Computed values

| compound | case | theory | remark | Y 3d5/2 relative binding energy (substrate line set to zero) [eV] |
|---|---|---|---|---|
| hydroxylated bixbyite Y2O3(111), with 3.1 bridging OH per nm² | surface Y atom (bonded to 5 O, and to O of the adsorbate; 1.3 Å below the adsorbate-free surface's top heavy atom) beside the adsorbed product of the step OH* + CF3COOH → O2CCF3* + H2O, coverage 0.52 per nm² | HSE06 ΔSCF on r2SCAN+rVV10 geometries | its lab check passed, but had no case like this; the product may have lower forms; less sure for a transition metal in a compound | 0.21 |